DFT results

With PET-MAD-S 1.6 (machine-learned potential), we obtain for the (100) facet of HgZn2SeTe2 [Imm2, No. 44] (d_slab = 4.3 Å) a surface energy of 0.25 J/m².